Simulation summary

At the r2SCAN ΔSCF on HSE06 geometries level, a Si atom (bonded to 3 Si at 2.30 to 2.41 Å; 0.0 Å from the defect's centre; 1.0 Å into the Si from the interface) at a Si dangling bond (backed by three Si, a centre of the Pb family) (charge -1; 1.0 Å into the Si from the interface) in a stack of N-incorporated SiO2 on Si(001) (remark: atoms' shifts narrowly missed their lab check; one small model of the interface; the frozen core made Si's shifts 12% too large in test molecules) shows a ΔBE(Si 2p) vs. the interior mean of defect-free Si of -1.28 eV.